Computed values

Crystal, Symmetry, Method, Reflectance (450 nm) [%], Reflectance (550 nm) [%], Reflectance (633 nm) [%], Reflectance (650 nm) [%]
BaPtSn2, Cmcm, r²SCAN, 42, 43, 44, 44